Calculations on Ga3AlP3As (Pmm2) with PET-MAD-S 1.6 (machine-learned potential) yield a Hill-averaged shear modulus G_H of 46.54 GPa, an E_VRH of 115.6 GPa, a Voigt-Reuss-Hill Poisson ratio ν_VRH of 0.242, an estimated Vickers hardness (empirical correlation) of 7.028 GPa, a longitudinal sound speed in the polycrystalline material of 5.835 km/s and an aggregate shear-wave velocity V_S of 3.406 km/s. With PBEsol, we obtain for HfIrGa₅ (P4/mmm, tetragonal) a cell volume per atom of 16.7 Å3/atom.